{"compound": "a shorted capacitor of wurtzite Al0.67Sc0.33N (0001) between Ti-ended TiN(111) electrodes", "system": "8 cation planes thick, ordered alloy with zigzag chains of the rarer cation, rock-salt TiN strained to fit the film, abrupt single-domain model, with 1/3 N removed and 1/3 O added for each outermost cation at its top interface, polarized away from the top interface, at the interface that the polarization points away from", "method": "r²SCAN+rVV10", "remark": "not checked against measurements; the electrode is strained by up to 5.6%", "greatest height of the film's O beyond its outermost cations [Å]": 0.06}